With r2SCAN+U, we obtain for V5Cs2O13 (I4mm) a bulk modulus of 19 GPa.